Calculated properties

BaZr2TaC2N2 (space group R-3m)
functional: DFT (r2SCAN)
total magnetic moment per atom: 0.0 μ_B/atom